First-principles data

## α-Al2O3 (R-3c), Ta on Al's site, charge +1, spin 1/2, about C1 symmetry, nucleus: Al with 6 O at 1.82 to 2.01 Å, 2.87 Å from the atom with the most spin
HSE06 hybrid DFT results
²⁷Al quadrupolar coupling constant: -2.64 MHz
asymmetry parameter of the electric-field-gradient (EFG) tensor: 0.35
net spin within the atom's Voronoi cell: 0.006 electrons
local s-channel spin population (PAW-sphere projection): 0.001 electrons
integrated p spin density inside the atomic PAW sphere: -0.001 electrons
d-projected spin magnetization within the atom's PAW sphere: 0.002 electrons

## wurtzite AlN (P63mc), Tc on Al's site, charge +1, spin 1/2, about Cs symmetry, nucleus: Al with 4 N at 1.86 to 1.92 Å, 3.14 Å from the atom with the most spin, mean of 2 alike
PBEsol on HSE06 geometries results
²⁷Al quadrupolar coupling constant: 5.20 MHz
net spin within the atom's Voronoi cell: 0.005 electrons